{"compound": "Sn3S2Se4", "space_group": "R3", "method": "PBE+D3(BJ)", "remark": "doubtful", "mean electronic dielectric constant ε_∞": 11.22, "directionally averaged long-wavelength refractive index": 3.349}
{"compound": "HgLi2SiTe4", "space_group": "I-42m", "method": "PBEsol", "remark": "doubtful", "static dielectric constant ε_0": 13}
{"compound": "Pd3Nb2S8", "space_group": "Pbam", "method": "r²SCAN+rVV10", "remark": "doubtful", "electron effective mass m* [m₀]": 0.74}
{"compound": "CsCl-type MnHg", "space_group": "Pm-3m", "system": "-1.5% biaxial strain in the (111) plane", "method": "MACE-MPA-0 (machine-learned potential)", "ΔE vs. the undeformed cell [meV/atom]": 4.258, "average in-plane stress (tensile positive) [GPa]": -2.539}
{"compound": "WMoN2", "space_group": "P63/mmc", "system": "+1.5% biaxial strain in the (0001) plane, other dimensions held", "method": "PET-OMat-S (machine-learned potential)", "remark": "without LO-TO splitting", "top zone-centre optical mode [1/cm]": 561}
{"compound": "SbFeCTe", "space_group": "Pmn21", "method": "revPBE", "magnetic moment per atom [μB/atom]": 0.0}
{"compound": "Pb3S2Se", "space_group": "P-3m1", "system": "-1.6% biaxial strain in the (0001) plane", "method": "LDA", "cell volume per atom [Å³/atom]": 26}
{"compound": "Ge4SSe3", "space_group": "Pm", "system": "under uniaxial strain of +0.5% in the [001] direction", "method": "GLLB-SC", "calculated lowest direct band-gap energy E_dir [eV]": 1.613}
{"compound": "YNaS2", "space_group": "R-3m", "method": "PBE", "ΔH_f [eV/atom]": -1.9}
{"compound": "SnZnO2", "space_group": "P4mm", "method": "r²SCAN+rVV10", "remark": "doubtful", "orientationally averaged effective hole mass (harmonic average) [m₀]": 0.986}
{"compound": "In2FeLa", "space_group": "Cmmm", "method": "MACE-MPA-0 (machine-learned potential)", "arithmetic mean of the Voigt and Reuss shear moduli [GPa]": 27.72, "Young's modulus (Voigt–Reuss–Hill average) [GPa]": 72.35, "Poisson's ratio ν_H in the Hill approximation": 0.305, "longitudinal sound velocity v_l (polycrystalline) [km/s]": 3.773, "shear sound speed (polycrystalline) [km/s]": 1.998, "θ_D^el [K]": 226.2}
{"compound": "AlGaSb2", "space_group": "Pm", "system": "under uniaxial strain of -0.8% in the [010] direction", "method": "HSE06@PBE", "calculated lowest direct band-gap energy E_dir [eV]": 1.153}
{"compound": "SnHg2Br6", "system": "isolated sheet", "method": "PBE", "ΔH_f [eV/atom]": -0.7}
{"compound": "Mg4TeO7", "space_group": "F-43m", "system": "-2.4% (001) biaxial strain", "method": "PBEsol", "ΔE vs. the undeformed cell [meV/atom]": 4.802, "average in-plane stress (tensile positive) [GPa]": -2.493}
{"compound": "La2FeHfS6", "space_group": "Fm-3m", "method": "HSEsol", "calculated lowest direct band-gap energy E_dir [eV]": 1.403}
{"compound": "pyrargyrite (Ag3SbS3)", "system": "+1.2% (0001) biaxial strain", "method": "LDA", "ΔE vs. the undeformed cell [meV/atom]": 0.305, "average in-plane stress (tensile positive) [GPa]": 0.201}
{"compound": "α-Nb2C", "space_group": "Pnma", "system": "under uniaxial strain of -1.6% in the [010] direction", "method": "PBEsol", "average DOS within approximately ±0.4 eV of the Fermi level [states/eV per atom]": 0.417, "ΔE vs. the undeformed cell [meV/atom]": 4.488, "tension-positive uniaxial stress [GPa]": -6.463}
{"compound": "NiCoGe2", "space_group": "Pmn21", "system": "under +2.25% shear between [001] and [010]", "method": "PET-OMAD-S (machine-learned potential)", "ΔE vs. the undeformed cell [meV/atom]": 2.139, "shearing stress (τ) [GPa]": 2.378}
{"compound": "Al4GaP5", "space_group": "I-4m2", "system": "+0.5% (001) biaxial strain", "method": "PBE", "static dielectric constant ε_0": 11}
{"compound": "MnCdTe2", "space_group": "R3m", "method": "PBE", "remark": "not the ground state", "a [Å]": 4.601, "lattice constant c [Å]": 22.30, "density [g/cc]": 5.147, "mean distance to the closest neighbouring atom [Å]": 2.772}
{"compound": "BrF3", "space_group": "Cmc21", "system": "-0.5% (001) biaxial strain", "method": "HSE06@PBE", "calculated lowest direct band-gap energy E_dir [eV]": 4.044}
{"compound": "ZrHf2S3Se3", "space_group": "P3m1", "method": "GW (G₀W₀@PBE)", "calculated VBM–CBM gap [eV]": 0.9}
{"compound": "AlTa2Ge", "space_group": "Immm", "system": "lattice parameters set to Ta2SiGe values", "method": "PBE", "average DOS within approximately ±0.2 eV of the Fermi level [states/eV per atom]": 0.449, "average band velocity magnitude at E_F [10⁵ m/s]": 5.783}
{"compound": "Sn3Si3N8", "space_group": "R3", "method": "PET-OMAD-S (machine-learned potential)", "remark": "without LO-TO splitting", "top zone-centre optical mode [1/cm]": 933}